1. BiSb31O48 (P1): r2SCANh calculated band gap with SOC 3.19 eV, density 5.77 g/cc, energy above the lowest-energy combination of other phases 9 meV/atom